Computed values

Pt<sub>4</sub>BiSb<sub>7</sub> (R3, No. 146) by SCAN (remark: doubtful: it includes the strain energy of another functional's geometry) => alloy formation enthalpy from the Pa-3 parent compounds PtBi<sub>2</sub> and PtSb<sub>2</sub> 6.502 meV/atom